First-principles data

At the GGA-PBEsol level, the band of the bend of OH bonded to two Hf (the highest in wavenumber of 3 such; one mode per cell) at the reacting site after the step N-H* + HfCl4 → N-HfCl3* + HCl on aminated monoclinic-phase HfO2(001) surface with 3.8 nm⁻² bridging NH2 plus 3.8 nm⁻² bridging OH (computational cell 1.1 nm² in area) (remark: such values missed their lab check in r2SCAN+rVV10; the product may have lower forms) shows a harmonic wavenumber of 1265 cm-1. According to rev-vdW-DF2, the band of the N-H stretch of weakly hydrogen-bonded NH2 bonded to Hf and Si (one mode per cell) at the reacting site after the step N-H* + HfCl4 → N-HfCl3* + HCl on α-cristobalite SiO2(101) with 4.9 NH2 per nm² (1.6 nm² cell) (remark: such values missed their lab check in r2SCAN+rVV10; one of several forms of this termination; the product may have lower forms) has a harmonic wavenumber of 3267 cm-1. At the r2SCAN+rVV10 level, the band of the symmetric N-H stretch of weakly hydrogen-bonded NH2 bonded to Hf and Si (one mode per cell) at the reacting site before the step N-Hf(NH2)(NEtMe)2* + NH3 → N-Hf(NH2)2(NEtMe)* + HNEtMe (earlier: Hf(NEtMe)4 binds at N-H and loses NEtMe as HNEtMe, then NH3 replaces the grafted group's NEtMe with NH2, releasing HNEtMe) on β-Si3N4(0001) with 6.0 NH2 and 6.0 NH per nm² (1.5 nm² cell) (remark: such values missed their lab check in r2SCAN+rVV10) shows a harmonic wavenumber of 3453 cm-1 and a harmonic wavenumber with D in place of H of 2498 cm-1. At the rev-vdW-DF2 level, the band of the bend of NH bonded to three Al (the higher in wavenumber of 2 such; one mode per cell) at the reacting site before the step O-H* + HfCl4 → O-HfCl3* + HCl on (OH + H)/AlN(10-10) at full coverage (one OH atop each surface Al, one H atop each surface N) (computational cell 0.9 nm² in area) shows a harmonic wavenumber of 975 cm-1. At the rev-vdW-DF2 level, the band of the rock of CH3 bonded to Si (mixed with the rock of CH3 bonded to Ga; 2 modes per cell) at the reacting site after the step Ga(CH3)3(g) → Ga(CH3)2* + CH3* (at two bonded surface atoms (bare Si and bare Si)) on otherwise hydrogen-terminated Si(110) surface (computational cell 1.3 nm² in area) (remark: the product may have lower forms) shows a harmonic wavenumber (intensity-weighted mean) of 763 cm-1. At the GGA-PBEsol level, the band of the antisymmetric C-H stretch of CH3 bonded to C (one mode per cell) at the reacting site before the step Et* + H* → C2H6 (earlier: C2H6 dissociates at a bond to H) on bare Rh(111) (1.0 nm² cell) (remark: such values missed their lab check in r2SCAN+rVV10) shows a harmonic wavenumber of 3036 cm-1. According to GGA-PBEsol, the band of the umbrella of CH3 bonded to three Ru (3 modes per cell) at the reacting site after the step AlMe2* → AlMe* + Me* (earlier: AlMe3 monomer dissociates at its bond to Me) on clean Ru(0001) surface (computational cell 1.0 nm² in area) (remark: such values missed their lab check in r2SCAN+rVV10; one Me had left the Al atom beforehand, which the equation doesn't show; the product may have lower forms) has a harmonic wavenumber (intensity-weighted mean) of 1135 cm-1. At the r²SCAN level, the (H_i–Ti_Hf) defect complex in ordered Hf0.5Zr0.5O2 (Pc, no. 7) (polar orthorhombic phase, Hf and Zr in alternate (001) planes, charge -3, C1 symmetry, local vibrational mode: the highest of 3) shows a harmonic wavenumber of 1546 cm-1 and a harmonic wavenumber (D in place of the defect's H) of 1104 cm-1.